First-principles data

| Crystal | Symmetry | System | Theory | Result |
|---|---|---|---|---|
| Bi₂Pt₃Te₄ | P3̄m1, #164 | - | r2SCAN+D4 | ΔH_f -0.38 eV atom⁻¹ |
| AlFe₄Sb₂Ta₃ | P3m1, #156 | (112̄0) face, NM calculation | r²SCAN | work function φ 4.31 eV |
| BiMgPd | P6₃/mmc, #194 | - | r2SCAN+rVV10 | magnetic moment 0.00 μB/atom |
| Cu3HfTa3O11 | C2/c | - | r2SCAN+U | magnetic moment 0.00 μB/atom |
| Sb₁₆Te₃ | R3̄m, #166 | - | r2SCAN+D4 | magnetic moment 0.00 μB/atom |
| BrMnS₂Sb | C2/m, #12 | - | HSE | calculated energy gap 2.26 eV |
| Cd₄MgO₅ | C2/m, #12 | - | r²SCAN | shear modulus μ 60 GPa; Young's modulus E 159 GPa |
| KO₂V | R3̄m, #166 | - | r²SCAN | V/N 12.3 Å³ per atom |